Calculated properties

crystal; space group; case; functional; result; measured
LiCu5Si2; P4/mmm; -; r2SCAN meta-GGA; "density 6.81 g/cc; formation energy with respect to competing phases 46 meV atom⁻¹; E_coh 3.91 eV per atom; density of states at the Fermi level 0.21 per eV per atom"; -
Nb2O3; R-3; -; r2SCAN meta-GGA; "density 5.69 g/cc; E_coh 6.86 eV per atom"; -
RbNi6O11; P31m; -; r2SCAN+rVV10; "density 4.62 g/cc; E_coh 4.47 eV per atom"; -
HfTaCo2; Fm-3m; no spin; r2SCAN meta-GGA; "density 13.57 g/cc; E_coh 5.99 eV per atom; density of states at the Fermi level 1.33 per eV per atom"; -
MnFeCoRh; F-43m; -; r2SCAN meta-GGA; "density 8.88 g/cc; formation energy with respect to competing phases 63 meV atom⁻¹; E_coh 4.77 eV per atom; density of states at the Fermi level 0.25 per eV per atom"; -
Rb2Co4O7; C2; -; r2SCAN+U; "density 4.24 g/cc; formation energy with respect to competing phases 80 meV atom⁻¹"; -
HfSeS; R3m; -; GGA-PBE; "density 5.62 g/cc; formation energy with respect to competing phases 1 meV atom⁻¹; E_coh 5.49 eV per atom"; -
P4O9; R3m; -; r2SCAN+D4; density 1.42 g/cc; -
SrCaI4; P2/m; -; r2SCAN+rVV10; "density 4.12 g/cc; formation energy with respect to competing phases 12 meV atom⁻¹; E_coh 3.55 eV per atom"; -
PtCOI2; C2/c; -; r2SCAN+D4; "density 5.44 g/cc; formation energy with respect to competing phases 96 meV atom⁻¹"; -
Cs2Li3CrTe4; P2_1/m; -; r2SCAN meta-GGA; "density 4.27 g/cc; formation energy with respect to competing phases 70 meV atom⁻¹; E_coh 2.86 eV per atom"; -
double perovskite Ba2LaIrO6; R-3; -; r2SCAN meta-GGA; "density 7.40 g/cc; formation energy with respect to competing phases -25 meV atom⁻¹; E_coh 5.75 eV per atom; density of states at the Fermi level 0.28 per eV per atom"; -
CaZnSn; P-6m2; -; r2SCAN meta-GGA; "density 4.89 g/cc; E_coh 2.82 eV per atom; density of states at the Fermi level 0.252 per eV per atom"; -
(ClOF3)2(Cl2); P-1; -; r2SCAN+rVV10; "density 2.33 g/cc; formation energy with respect to competing phases 31 meV atom⁻¹; E_coh 1.86 eV per atom"; -
samarium metaborate; C2; -; r2SCAN meta-GGA; density 4.20 g/cc; -
gadolinium hydroxide; P6_3/m; -; r2SCAN+rVV10; "density 5.60 g/cc; formation energy with respect to competing phases -37 meV atom⁻¹; E_coh 4.95 eV per atom"; density = 5.56 g/cm³
LaAlSiO5; P3_1; -; r2SCAN meta-GGA; "density 4.40 g/cc; formation energy with respect to competing phases 62 meV atom⁻¹; E_coh 6.67 eV per atom"; -
Mn3HF5; Pmn21; -; r2SCAN+U; "density 3.80 g/cc; formation energy with respect to competing phases 20 meV atom⁻¹"; -
Ni3Sn; Pmmn; -; GGA-PBE; "density 9.41 g/cc; formation energy with respect to competing phases 9 meV atom⁻¹; E_coh 4.53 eV per atom; density of states at the Fermi level 0.62 per eV per atom"; -
Zr2TiNbAl2; P-6m2; -; r2SCAN meta-GGA; "density 5.61 g/cc; formation energy with respect to competing phases 64 meV atom⁻¹; E_coh 5.28 eV per atom; density of states at the Fermi level 0.73 per eV per atom"; -
LaPtAu; F-43m; -; r2SCAN meta-GGA; "density 10.61 g/cc; formation energy with respect to competing phases 441 meV atom⁻¹; E_coh 4.92 eV per atom; density of states at the Fermi level 0.06 per eV per atom"; -
BaMnF6; R-3m; -; GGA-PBE; "density 4.40 g/cc; formation energy with respect to competing phases -162 meV atom⁻¹; E_coh 4.63 eV per atom"; density = 4.58 g/cm³ (BaGeF6 type, X-ray density)
CeNiPd4As3; Cmcm; -; r2SCAN meta-GGA; "density 9.01 g/cc; E_coh 4.37 eV per atom; density of states at the Fermi level 0.55 per eV per atom"; -
C5H8O4Se3; P1; -; r2SCAN+D4; "density 2.38 g/cc; formation energy with respect to competing phases 283 meV atom⁻¹"; -
rutile molybdenum dioxide; -; -; r2SCAN+U; "density 6.13 g/cc; density of states at the Fermi level 0.095 per eV per atom"; MoO2 (P21/c): density = 6.47 g/cm³ (given as specific gravity)
Sr5V2P2O6; P6_3/mmc; -; r2SCAN+U; density 3.66 g/cc; -
ZrSCl; Pmmn; -; r2SCAN meta-GGA; "density 3.76 g/cc; E_coh 5.26 eV per atom; density of states at the Fermi level 0.387 per eV per atom"; -
Ba3As2S8; C2/c; -; r2SCAN meta-GGA; "density 3.79 g/cc; formation energy with respect to competing phases -21 meV atom⁻¹; E_coh 4.04 eV per atom"; -
TiOsZnSn; F-43m; -; r2SCAN meta-GGA; "density 11.01 g/cc; formation energy with respect to competing phases 283 meV atom⁻¹; E_coh 4.51 eV per atom"; -
ReMn6Ir6; I4/mmm; -; r2SCAN meta-GGA; "density 15.37 g/cc; formation energy with respect to competing phases 31 meV atom⁻¹; E_coh 5.77 eV per atom; density of states at the Fermi level 0.55 per eV per atom"; -
BaTe2O6; Cmcm; -; GGA-PBE; "density 5.86 g/cc; formation energy with respect to competing phases 8 meV atom⁻¹; E_coh 4.33 eV per atom"; -
lithium hexafluoroniobate; R-3; -; r2SCAN meta-GGA; "density 3.32 g/cc; formation energy with respect to competing phases -84 meV atom⁻¹; E_coh 5.04 eV per atom"; -